{"compound": "Rb2LiTlF6", "space_group": "Fm-3m", "method": "PBE0", "ΔHf [eV atom⁻¹]": -2.56}